First-principles data

rhombohedral PbSnTe₂ (R3̄m, rhombohedral) by PET-OMAD-S (machine-learned potential) → lowest q = 0 optical phonon frequency ν_opt (minus sign if imaginary) 35.54 cm^-1
beta-MgCl2 (P-3m1) by LDA → lowest q = 0 optical phonon frequency ν_opt (minus sign if imaginary) 165.1 cm^-1